Simulation summary

At the ωB97M-V//ωB97X-D3(BJ) level, gaseous Co(EtCp)H (name: (ethylcyclopentadienyl)hydridocobalt) shows a Co 3d character of the added electron's orbital in the geometry-optimised anion of 92 %, a C 2p character of the added electron's orbital in the geometry-optimised anion of 6 % and a r.m.s. radius of the attached electron's orbital in the geometry-optimised anion of 1.0 Å.
At the ωB97M-V//ωB97X-D3(BJ) level, gaseous CoOCl (name: chlorooxocobalt) shows a Co 3d character of the added electron's orbital in the geometry-optimised anion of 56 %, a Co 4s character of the added electron's orbital in the geometry-optimised anion of 33 %, an O 2p character of the added electron's orbital in the geometry-optimised anion of 10 % and a r.m.s. radius of the attached electron's orbital in the geometry-optimised anion of 1.3 Å.